Computed values

With PBE, we obtain for ZnO (No. 186) (remark: without LO-TO splitting) an ω_max(Γ) of 521 cm-1.